Computed values

| compound | space group | case | theory | lattice constant a [Å] | lattice constant c [Å] | density [g/cm³] | mean distance to the nearest neighbour [Å] | shortest distance from Mo to its first shell of neighbours [Å] | longest distance from Mo to its first shell of neighbours [Å] |
|---|---|---|---|---|---|---|---|---|---|
| W$_{2}$Mo$_{5}$N$_{7}$ | P$\bar{6}$m2, hexagonal | under biaxial strain of -2.25% in the (0001) plane | PBE | 2.810 | 20.37 | 11.27 | 2.166 | 2.168 | 2.223 |